crystal; symmetry; case; functional; remark; result
Ge3N8Sn3; P-6, #174; -; PBE0; -; calculated smallest direct gap 2.556 eV
AsClTa; -; sheet, +0.8% uniaxial strain along a shortest lattice vector; DFT (PBEsol); doubtful: the cells may differ in a second way, such as a distortion that only some of them made, so their differences needn't come from the stated change; "average DOS within approximately ±0.2 eV of the Fermi level 0.444 states/eV per atom; elastic strain energy -2.325 meV/atom; σ2D (uniaxial, tensile positive) -1.655 N/m"
Ga4In4SSe7; P3m1, #156; -; r2SCAN+D3(BJ); -; electron band mass 0.16 m₀
Hf2S7SeSn2; Cm, #8; -; r2SCAN meta-GGA; -; atomic volume 23.9 A^3/atom
C2MoTi; R-3m, #166; -; PET-MAD-S 1.6 (machine-learned potential); -; atomic volume 10.2 A^3/atom
BaO6PbSn2; P4/mmm, #123; +0.5% uniaxial strain along [100]; DFT (PBEsol); -; atomic volume 13.9 A^3/atom
Al2PAs; P-4m2; on the lattice of Ga2PAs; PET-OMAD-S+D3(BJ) (machine-learned potential); -; "elastic stiffness c44 50.58 GPa; VRH Poisson's ratio 0.306; longitudinal wave velocity of the polycrystalline aggregate 6.503 km/s; transverse wave speed cT in a polycrystalline solid 3.437 km/s; elastic Debye temperature θD 416.4 K"
Ca2F8PbSn; P4mm, #99; -; PBE+D3(BJ); -; "lattice parameter a 4.350 Å; unit-cell parameter c 9.786 Å; ρ_calc 5.004 g/cm³; average nearest-neighbor distance 2.267 Å"
Bi2FeAlO6; Pmm2; -; revPBE; not the ground state; maximum site-projected spin moment 3.447 μB
GeS4Sn; P2/m, #10; -; PBE+D3(BJ); -; "lattice parameter a 5.765 Å; lattice constant b 3.539 Å; unit-cell parameter c 6.151 Å; ρ_calc 4.228 g/cm³; average nearest-neighbor distance 2.463 Å; conventional-cell β 90.15 °"
LiNbO3-type magnesium metasilicate; -; -3% uniaxial strain along [0001]; MACE-MPA-0 (machine-learned potential); -; "elastic strain energy 8.538 meV/atom; uniaxial normal stress (compression negative) -10.67 GPa"
Au2O4PbSn; P-3m1, #164; at 5 GPa; MACE-MPA-0 (machine-learned potential); -; atomic volume 16.2 A^3/atom